Computed values

r²SCAN predicts that tetragonal NbLaO4 (space group I4_1/a) (600 K) has a κ_lat of 1.9 W m-1 K-1, a κ_lat without phonon-isotope scattering of 1.9 W m-1 K-1, a κL at 100 nm grain size of 1.8 W m-1 K-1, a phonon thermal diffusivity Dph of 0.69 mm²/s, a volumetric specific heat at constant volume of 2.72 MJ/(m³ K) and an anharmonic linewidth/frequency (heat-capacity-weighted, %) of 6.7.